{"compound": "MoRu5Si4", "space_group": "P4/mmm, #123", "method": "PBEsol", "ΔE_f [eV/atom]": -0.60}
{"compound": "BeHgPb2As4", "space_group": "I-42m, #121", "method": "HSEsol", "near-Fermi-level density of states (DOS, window half-width ≈ 0.2 eV) [states/eV per atom]": 0.056}